DFT results

InGaZnO4 with an amorphous structure, O atom (neighbours Zn at 1.99 Å (which has 4 O), In at 2.15 Å (4 O), In at 2.18 Å (5 O), In at 2.34 Å (6 O); 1.94 Å from the defect) at an O vacancy (charge +2; the missing O was bonded to 2 In and 2 Zn; nearest metals Zn at 2.0 Å, In at 2.2 Å, In at 2.5 Å, Zn at 2.6 Å and Ga at 3.1 Å), 1 eV broadening, energy scale calibrated to ZnO's measured peak by r2SCAN with half a core hole (remark: not checked against measurements; a learned potential made the glass; includes a lasting rearrangement of the glass) => O K-edge absorption cross section at the 1st of 2 peaks 1.11 Mb, σ_peak (O K-edge, 2nd of 2 peaks) 0.91 Mb
amorphous In-Ga-Zn-O (In:Ga:Zn = 1:2:1), O atom (neighbours Ga at 1.84 Å (which has 5 O), Ga at 1.87 Å (5 O), In at 2.08 Å (5 O)), defect-free, quenched sample 3, 1 eV broadening, energy scale calibrated to ZnO's measured peak by r2SCAN with a full core hole (remark: not checked against measurements; a learned potential made the glass) => O K-edge absorption cross section at the 1st of 4 peaks 1.09 Mb, σ_peak (O K-edge, 2nd of 4 peaks) 0.76 Mb, O K-edge NEXAFS cross section at the 3rd of 4 maxima 0.86 Mb, peak absorption cross section σ_peak at the oxygen K edge (4th peak out of 4) 0.60 Mb